Computed values

Ta substituting for V in Nb6VPd (I4/mmm) (1 in 4) was studied in r2SCAN, where its electronic DOS in a window of about ±0.4 eV centered on the Fermi energy equals 0.966 states/eV per atom. A neutral missing tin atom in ZrSnTe₄ (Imma) (24-site supercell) was studied in r2SCAN, where its electronic DOS in a window of about ±0.4 eV centered on the Fermi energy equals 0.580 states/eV per atom. A neutral interstitial oxygen atom in V₄CrCo (P4/mmm) (24-site supercell) was studied in PBEsol, where its electronic DOS in a window of about ±0.4 eV centered on the Fermi energy equals 0.978 states/eV per atom. Fe2Co3 (I4/mmm) was studied in PBEsol, where its electronic DOS in a window of about ±0.4 eV centered on the Fermi energy equals 0.841 states/eV per atom, its spin polarization P close to the Fermi level equals -58.63 % and its largest single-site spin moment (m_max) equals 2.701 μB. VMnNi₁₄ (P4/mmm) was studied in PBEsol, where its electronic DOS in a window of about ±0.4 eV centered on the Fermi energy equals 1.442 states/eV per atom, its spin polarization P close to the Fermi level equals -24.37 % and its largest single-site spin moment (m_max) equals 2.852 μB. Within PBEsol, a neutral missing titanium atom (site 3 of 4) in ZrNbTi₆Si₈ (P2/m) (32-site supercell) is found to have an electronic DOS in a window of about ±0.4 eV centered on the Fermi energy of 0.613 states/eV per atom. Within r2SCAN, Ba₃Sr₂CaPd₃Ag₃ (C2) is found to have an electronic DOS in a window of about ±0.4 eV centered on the Fermi energy of 0.483 states/eV per atom, an isotropic shear modulus μ (Hill approximation) of 15.40 GPa, an isotropic Young's modulus in the Voigt–Reuss–Hill (VRH) scheme of 39.97 GPa, an alloy formation enthalpy from the Amm2 parent compounds BaSrPdAg and BaCaPdAg of 1.186 meV per atom, a Poisson's ratio (Voigt–Reuss–Hill average) of 0.297 and a polycrystalline longitudinal elastic wave velocity vl of 3.047 km s⁻¹. Within HSE06, La₂AlGe₂ (P4/mbm) is found to have an electronic DOS in a window of about ±0.4 eV centered on the Fermi energy of 0.401 states/eV per atom. A neutral native indium interstitial in Ca₅InGa₂ (Fmmm) (32-site supercell) was studied in HSE06, where its electronic DOS in a window of about ±0.4 eV centered on the Fermi energy equals 0.509 states/eV per atom. Within r2SCAN+rVV10, Ti₆RhCu (Fmmm) is found to have an electronic DOS in a window of about ±0.4 eV centered on the Fermi energy of 0.980 states/eV per atom. A lead dopant on an indium site (site 1 of 2) in Ca₂In₃ (Fdd2) (on 1 of 18 sublattice sites) was studied in mBEEF, where its electronic DOS in a window of about ±0.4 eV centered on the Fermi energy equals 0.425 states/eV per atom. Within PBEsol, a tantalum dopant on a titanium site in TiIrGe (P6₃/mmc) (on 1 of 12 sublattice sites) is found to have an electronic DOS in a window of about ±0.4 eV centered on the Fermi energy of 0.606 states/eV per atom.